Calculated properties

crystal; symmetry; theory; alloy formation energy referenced to the Fm-3m phases of nickel and cobalt [meV atom⁻¹]
L10 NiCo; P4/mmm; MEAM (force field); -15.48